Simulation summary

## O at the Σ11 symmetric tilt grain boundary of bcc Mo with boundary plane (113) and tilt axis [1-10], one solute atom per 0.99 nm²
r²SCAN results
remark: not checked against measurements
free-surface segregation energy from an interstitial site in bulk Mo (negative if bound) (solute left where the cleavage finds it): -3.95 eV